With r2SCAN, we obtain for the (10-10) surface of CaAuAl [P-62m, hexagonal] (18.5 Å film) a mean nearest-neighbour (NN) spacing of 2.803 Å, a geometric slab thickness excluding atomic radii of 17.59 Å and a smallest interatomic separation of 2.686 Å.

Calculations on the point defect V_Sn⁰ (4-fold site) in Sr2Cu4GaSn3 [P-4m2, tetragonal] (30-atom cell, from the pure elements) with PET-MAD-S 1.6 (machine-learned potential) yield a formation energy of 1.78 eV.

With HSE06, we obtain for the (001) surface of Pt6Cu5As [Immm] (5.9 Å film) a computed band gap of 0.00 eV.

With HSE06, we obtain for In3Ga2P3Sb2 [Cm, monoclinic] a ΔH_f of -0.28 eV atom⁻¹.

Calculations on Ni substituting for Al (12-fold site) in Mn3Al10 [P63/mmc] (1 in 20) with PBEsol+DMFT yield a largest long-lived d-shell local moment in the paramagnetic state of 0.708 Bohr magnetons and a largest instantaneous d-shell magnetic moment of 2.047 Bohr magnetons.

Calculations on GeSe2 [Fdd2, orthorhombic] with MACE-MPA-0 (machine-learned potential) yield a C44 of 17.08 GPa, a VRH Poisson's ratio of 0.245, a polycrystalline longitudinal sound velocity of 2.729 km/s, a shear sound speed (polycrystalline) of 1.585 km/s and a Θ_D (elastic) of 170.8 K.

Calculations on the point defect V_K⁰ (14-fold site) in K5AgO2Cl2 [Cmmm, orthorhombic] (30-atom cell) with mBEEF yield a computed largest gap near E_F of 2.508 eV and a computed energy gap between occupied and unoccupied states of 0.032 eV.

With PBEsol, we obtain for the (010) surface of Fe2CoNi3 [Cmmm, orthorhombic] (15.7 Å film) a net spin moment of 1.50 μB per atom.

With r2SCAN+rVV10, we obtain for a sheet of ZrSnSe4 [Imm2] (1 layer) (remark: doubtful) a conduction band minimum below the vacuum level of 4.64 eV.

Calculations on the (10-10) surface of Sr2PtSn6 [P-3m1] (11.6 Å film) with r2SCAN+SOC yield a vacuum work function of 3.18 eV.

Calculations on the (0001) surface of AcAt3 [P63/m, hexagonal] (12.3 Å film) with r2SCAN yield a conduction band minimum below the vacuum level of 3.03 eV.

Calculations on O substituting for N in P4N3Cl11 [R3] (1 in 6) with vdW-DF2 yield a total magnetization of the cell of 1.001 Bohr magnetons and a maximum spin magnetic moment on a single atom of 0.215 Bohr magnetons.

Calculations on the (100) surface of Hf2ZrNbN4 [I-4m2, tetragonal] (11.2 Å film) with HSEsol yield a vacuum work function of 2.34 eV.

Calculations on Ge9C [Cm, monoclinic] with r2SCAN yield a lattice parameter a of 12.76 Å, a cell parameter along the b axis of 3.865 Å, a c lattice constant of 9.456 Å, a density ρ of 5.443 g/cc, a mean nearest-neighbour (NN) spacing of 2.277 Å and a conventional unit cell angle β of 119.4 °.

With GAM, we obtain for the (11-20) surface of CoPdSi4 [R-3m, rhombohedral] (5.8 Å film) (remark: doubtful: it includes the strain energy of another functional's geometry) a surface energy per unit area of 1.49 J m⁻².

Calculations on the point defect Ga_Zn (next to 6 Ag and 4 Zn) in SrAg7Zn5 [C2, monoclinic] (1 in 10) with HSE06 yield a density of states within about 0.4 eV of the Fermi energy of 0.286 states/eV per atom.